Computed values

Calculations on triclinic rubidium copper indium bromide RbCuInBr6 (space group No. 1) with HSE06 yield a theoretical smallest direct gap of 2.15 eV.
Calculations on monoclinic intermetallic La8ZnGa2 (space group No. 12) with r2SCAN yield an intensity reflection coefficient at 450 nm of 66 %, an intensity reflection coefficient at 550 nm of 65 %, an intensity reflection coefficient at 633 nm of 66 % and an intensity reflection coefficient at 650 nm of 66 %.
With r2SCAN, we obtain for monoclinic sodium strontium beryllium fluoride NaSrBeF5 (space group No. 15) a mean atomic volume of 13.4 Å³ per atom.
With r2SCAN, we obtain for monoclinic intermetallic Sr5Al4 (space group No. 12) an absorptive part of the interband relative permittivity at 3 eV of 7.3 and an absorptive part of the interband relative permittivity at 5 eV of 3.7.
Calculations on rhombohedral hafnium niobium carbide HfNbC2 (space group No. 166) with r2SCAN yield a N(EF) of 0.31 per eV per atom.
Calculations on triclinic barium strontium copper fluoride BaSr2CuF8 (space group No. 2) with r2SCAN yield a site-projected magnetic moment of Cu of 0.76 Bohr magnetons.
Calculations on antiperovskite Mg3PN with r2SCAN yield an E_form of -0.88 eV/atom.
With r2SCAN, we obtain for trigonal BiMgTeO6 (space group No. 163) a N(EF) of 0.25 per eV per atom.